Computed values

ZnGa2HfN4 in #121 / r²SCAN / conduction-band effective mass 0.36 m_0
InAlS3 in R3c / GGA-PBEsol / conduction-band effective mass 0.14 m_0